Simulation summary

4H-SiC, complex of a carbon interstitial and aluminum at the silicon position, 4H polytype, charge +1, Cs symmetry, atom: the defect's C, with 1 C, 1 Si and 1 Al as neighbours | r2SCAN meta-GGA | single-atom spring constant k_max along the stiffest direction with all other atoms clamped: 79.3 eV/Å² | self-force constant along the middle principal axis with the rest of the lattice frozen: 15.7 eV/Å² | on-site force constant along the softest direction (all other atoms fixed): 6.80 eV/Å²
monoclinic HfO2, complex of hydrogen at an interstitial site and an oxygen vacancy, charge +1, on the O site with 3 Hf at 2.04 to 2.14 Å, atom: Hf with 6 O at 2.03 to 2.18 Å and 1 H at 2.17 Å, 2.1 Å from the defect | HSE06 ΔSCF on r2SCAN geometries (remark: such values missed their lab check, which had only other elements; the H fills the vacancy; the frozen core may make Hf's shifts 10 to 20% too large) | E_B(Hf 4f) − E_B(Hf 4f, perfect crystal): 0.43 eV
aqueous-phase complexation reaction Hf(OH)4(H2O)2 + NCS⁻ + H⁺ ⇌ Hf(NCS)(OH)3(H2O)2 + H2O, ligand, in any protonation state: thiocyanate | ωB97M-V/SMD//B3LYP-D4 with 12 explicit outer waters plus a DLPNO-CCSD(T) correction found without them (remark: not checked against measurements, and ωB97M-V/SMD's mean absolute error on binding constants is 1.8 log units) | log_10 K (25 °C): 6.3
amorphous In-Zn oxide (In:Zn = 1:3), Zn atom (bonded to 5 O at 1.99 to 2.16 Å), defect-free, quenched sample 4 | HSE06 on r2SCAN geometries (remark: such values missed their lab check; a learned potential made the glass; the sign means little, as η is near 1) | ⁶⁷Zn NMR quadrupolar coupling parameter C_Q: -15.7 MHz
reaction Hdmap* → dmap* + H* on Cu(111), Hdmap: 1-dimethylamino-2-propanol, dmap: 1-dimethylamino-2-propoxide | harmonic transition-state theory on RPBE//rev-vdW-DF2 | log10 k_b (s⁻¹ per site, unit coverages) at 300 °C: 4.2 | log10 of the fraction of gas-phase collisions with the surface that lead to reaction at 300 °C: -20.0
SiO2/4H-SiC (polar faces, model 4), C atom (bonded to 1 C at 1.53 Å and 3 Si at 1.90 to 1.93 Å; 1.2 Å from the defect's centre; 1.3 Å into the 4H-SiC from the interface at the Si face (0001) of 4H-SiC) at a regular C-C bond with added H (charge 0; spin moment 1 μB; 1.0 Å into the 4H-SiC from the interface at the Si face (0001) of 4H-SiC) in a stack | HSE06 ΔSCF (remark: atoms' shifts narrowly missed their lab check; one small model of the interface; the mean of any spin-split line; the passivant doesn't stay bonded at the defect; the named bond stays whole, and another breaks) | defect-induced shift in the C 1s binding energy of the same atom: 0.08 eV
CH2CN dissociation into CH2 and CN on the Ni-terminated (100) surface of δ-Ni2Si (lattice axes b < a < c) | harmonic transition-state theory on optB88-vdW//rev-vdW-DF2 (remark: the same calculation in rev-vdW-DF2 missed its lab check on barriers) | log10 of the forward rate constant in s⁻¹ at 200 °C: 0.9 | log10 of the forward rate constant in s⁻¹ at 300 °C: 2.9 | log10 of the forward rate constant in s⁻¹ at 400 °C: 4.3 | log10 k_b (s⁻¹ per site, unit coverages) at 300 °C: 6.0
amorphous InGaZnO4 of low density (5.53 g/cm³), In atom (bonded to 6 O; 3.04 Å from the defect) at interstitial H (charge +1; as a hydroxyl; nearest metals Zn at 2.4 Å, Ga at 2.5 Å, Ga at 2.5 Å, In at 2.6 Å and In at 3.0 Å) | HSE06 on r2SCAN geometries (remark: such values missed their lab check, which had only other elements; a learned potential made the glass) | C_Q(¹¹⁵In): 154 MHz